First-principles data

A C atom (in C9H23HfN3; bonded to 3 H and C; one of 3 alike) of the adsorbed product of the step O-Hf(NEtMe)3* + H → O-Hf(NEtMe)2(NMeCHMe)* + H2 (earlier: Hf(NEtMe)4 binds at O-H and loses NEtMe as HNEtMe) on α-cristobalite SiO2(101) with 4.9 single silanols per nm² (coverage 0.61 per nm²) was studied in PBEsol ΔSCF on r2SCAN+rVV10 geometries (remark: its lab check passed, but had no case like this; the product may have lower forms), where its core-level C 1s binding energy (from the vacuum level of the adsorbate-free surface, calibrated to one measured line) equals 290.07 eV. Within HSE06 ΔSCF on r2SCAN+rVV10 geometries, a C atom (in C3H10NSi; bonded to 3 H and Si; one of 3 alike) of reacted SiMe3(NHSiMe3) (split into C3H9Si (on O) and C3H10NSi (on Hf)) on bare monoclinic HfO2(-111) (coverage 0.76 per nm²) (remark: its lab check passed, but had no case like this; other products may be lower) is found to have a core-level C 1s binding energy (from the vacuum level of the adsorbate-free surface, calibrated to one measured line) of 289.16 eV. A C atom (bonded to 3 H and S) of intact adsorbed MeSO3H on Ru(0001)-(2×2) with 0.25 ML of O in hcp sites (coverage 0.99 per nm²) was studied in PBEsol ΔSCF on r2SCAN+rVV10 geometries (remark: its lab check passed, but had no case like this; at best metastable, as a reacted form is lower), where its core-level C 1s binding energy (from the Fermi level, calibrated to one measured line) equals 285.28 eV. Within HSE06 ΔSCF on r2SCAN+rVV10 geometries, a C atom (in C5H8O2; bonded to 2 C and O) of reacted acetylacetone (enol) (inserted into a surface Si-Si bond) on Si(100)-(2×1) with one OH and one H coadsorbed on each dimer in a non-alternating arrangement along the row (coverage 0.85 per nm²) (remark: other products may be lower) is found to have a core-level C 1s binding energy (from the vacuum level of the adsorbate-free surface, calibrated to one measured line) of 290.72 eV. Within r2SCAN ΔSCF on r2SCAN+rVV10 geometries, a C atom (in C13H17HfO; bonded to 3 C and Hf) of the adsorbed product of the step O-H* + Hf(MeCp)2Me(OMe) → O-Hf(MeCp)2(OMe)* + CH4 on hydroxylated α-Al$_2$O$_3$(0001) surface with 15.3 bridging OH groups per nm² (coverage 0.73 per nm²) (remark: its lab check passed, but had no case like this; the product may have lower forms) is found to have a core-level C 1s binding energy (from the vacuum level of the adsorbate-free surface, calibrated to one measured line) of 288.56 eV. A C atom (bonded to O and Co, and to 3 Mo of the surface; one of 2 alike) of intact adsorbed CoCp(CO)2 on pristine molybdenum (110) substrate (coverage 0.89 per nm²) was studied in RPBE ΔSCF on r2SCAN+rVV10 geometries (remark: its lab check passed, but had no case like this), where its core-level C 1s binding energy (from the Fermi level, calibrated to one measured line) equals 284.69 eV. A C atom (in CH5InN; bonded to 3 H and In) of the adsorbed product of the step N-InMe2* + NH3 → N-InMe(NH2)* + CH4 (earlier: InMe3 binds at N-H and loses Me as CH4) on (0001) surface of β-Si$_3$N$_4$ with NH$_2$ and NH coverages of 6.0 and 6.0 nm⁻² (coverage 0.67 per nm²) was studied in PBEsol ΔSCF on r2SCAN+rVV10 geometries (remark: its lab check passed, but had no case like this; the product may have lower forms), where its core-level C 1s binding energy (from the vacuum level of the adsorbate-free surface, calibrated to one measured line) equals 287.84 eV.